With r²SCAN+rVV10, we obtain for Sr2PaO4 (Pbam) an elongation of the equilibrium shape of 1.13, a flatness of the equilibrium shape of 1.1, a share of the equilibrium shape on its main form of face of 47 %, a mean surface energy of the equilibrium shape of 0.88 J/m², a formation energy of a 5 nm particle of -3.318 eV per atom and a sphericity of the equilibrium shape of 0.93.
Calculations on Ca5Mg (P-62m) with r2SCAN yield an elongation of the equilibrium shape of 1.06, a flatness of the equilibrium shape of 1, a share of the equilibrium shape on its main form of face of 35 %, a mean surface energy of the equilibrium shape of 0.52 J/m², a formation energy of a 5 nm particle of 0.165 eV per atom and a sphericity of the equilibrium shape of 0.95.